- Al3 Ga2 Zn2 (space group C2/m), (100)-oriented surface, 17.1 Å film: r2SCAN+SOC surface energy σ 0.78 J m⁻²
- Bi5 Sb7 (space group Cm), (010)-oriented surface, 19.9 Å film: MACE-MPA-0 (machine-learned potential) surface energy σ 0.35 J m⁻²
- Ge1 Mg1 Ta1 (space group P4/nmm), (100)-oriented surface, 11.9 Å film: HSE12s (remark: doubtful: it includes the strain energy of another functional's geometry) surface energy σ 1.79 J m⁻²
- Au1 Ca4 N2 Sn1 (space group Amm2), (010)-oriented surface, 5.2 Å film: HSEsol (remark: doubtful: it includes the strain energy of another functional's geometry) surface energy σ 1.24 J m⁻²
- Pt3 Sn4 (space group C2/m), (110)-oriented surface, 8.0 Å film: LDA (remark: doubtful: it includes the strain energy of another functional's geometry) surface energy σ 1.25 J m⁻²
- Fe3 La1 Ta2 (space group P4/mmm), (110)-oriented surface, 4.3 Å film: AM05 (remark: doubtful: it includes the strain energy of another functional's geometry) surface energy σ 1.96 J m⁻²
- Rh2 Ti1 (space group Pnma), (100)-oriented surface, 10.5 Å film: r2SCAN surface energy σ 2.61 J m⁻²
- B6 Hf1 Sc2 (space group P6/mmm), (10-10)-oriented surface, 4.7 Å film: r2SCAN+SOC (remark: doubtful: it includes the strain energy of another functional's geometry) surface energy σ 3.06 J m⁻²
- Ni2 Rh1 Zn3 (space group P4/mmm), (101)-oriented surface, 11.0 Å film: HSE06 (remark: doubtful: it includes the strain energy of another functional's geometry) surface energy σ 2.04 J m⁻²
- TiAl5 (space group C2/m), (010) surface, 17.1 Å film: rev-vdW-DF2 (remark: doubtful: it includes the strain energy of another functional's geometry) surface energy σ 0.99 J m⁻²
- MgScS2 (space group R-3m), (11-20) surface, 10.8 Å film: HSE06 (remark: doubtful: it includes the strain energy of another functional's geometry) surface energy σ 1.01 J m⁻²
- Ru3 Ta5 (space group P4/mmm), (110)-oriented surface, 4.5 Å film: r2SCAN surface energy σ 2.54 J m⁻²
- ZrTi2SiO8 (space group Cmmm), (100) surface, 9.5 Å film: PBEsol surface energy σ 1.05 J m⁻²
- H4 Pd1 Rb2 (space group P4<sub>2</sub>/mnm), (100)-oriented surface, 8.7 Å film: PBEsol surface energy σ 0.20 J m⁻²
- YbAuIn2 (space group Cmcm), (001) surface, 15.0 Å film: MS-PBEl (remark: doubtful: it includes the strain energy of another functional's geometry) surface energy σ 0.98 J m⁻²
- Al4 Ru1 Sc5 (space group P4/mmm), (110)-oriented surface, 7.0 Å film: optPBE-vdW (remark: doubtful: it includes the strain energy of another functional's geometry) surface energy σ 1.54 J m⁻²
- Al1 Mn2 O6 (space group P-31m), (10-10)-oriented surface, 16.3 Å film: PBEsol surface energy σ 1.91 J m⁻²
- Al1 Ru4 Ta3 (space group R-3m), (11-20)-oriented surface, 8.7 Å film: HSE06 (remark: doubtful: it includes the strain energy of another functional's geometry) surface energy σ 2.37 J m⁻²
- Ga1 O1 (space group Immm), (010)-oriented surface, 9.9 Å film: PBEsol+D3 (remark: doubtful: it includes the strain energy of another functional's geometry) surface energy σ 0.85 J m⁻²
- Co1 Fe2 Mn1 Pt2 (space group P4mm), (110)-oriented surface, 7.4 Å film: MACE-MPA-0 (machine-learned potential) surface energy σ 2.02 J m⁻²
- ordered Mg<sub>0.4</sub>Zn<sub>0.6</sub>S<sub>0.2</sub>Se<sub>0.8</sub> (space group R3m), (11-20)-oriented surface, 4.0 Å film: r2SCAN+SOC (remark: doubtful: it includes the strain energy of another functional's geometry) surface energy σ 0.37 J m⁻²
- Cu5 Mg1 Sc6 (space group Cmmm), (010)-oriented surface, 20.8 Å film: HSE06 (remark: doubtful: it includes the strain energy of another functional's geometry) surface energy σ 1.30 J m⁻²
- PuPt (space group Cmcm), (001) surface, 8.5 Å film: PET-OMat-S (machine-learned potential) surface energy σ 1.07 J m⁻²
- Ir2Rh (space group Immm), (001) surface, 16.2 Å film: r2SCAN surface energy σ 3.37 J m⁻²